DFT results

| Formula | Space group | experimental value | Functional | Result |
|---|---|---|---|---|
| Na2Ca(CO3)2 | P1 | Na2Ca(CO3)2 (zemkorite): density 2.46 g/cm³ (natural, K-bearing) | DFT (PBEsol) | ρ_calc 2.55 g/cm^3 |
| MgIr2Ga | Fm-3m | - | r2SCAN meta-GGA | ρ_calc 14.14 g/cm^3; energy relative to the most stable decomposition products -22 meV/atom; crystal binding energy relative to isolated atoms 5.21 eV atom⁻¹; electronic DOS g(E_F) 0.23 per eV per atom |
| Pb2(I2)(CO3)2 | P2_1/c | - | r2SCAN+rVV10 | ρ_calc 5.62 g/cm^3; energy relative to the most stable decomposition products 77 meV/atom; crystal binding energy relative to isolated atoms 4.67 eV atom⁻¹ |
| ZrPCl | Pmmn | - | r2SCAN meta-GGA | ρ_calc 3.50 g/cm^3; energy relative to the most stable decomposition products 150 meV/atom; crystal binding energy relative to isolated atoms 4.97 eV atom⁻¹ |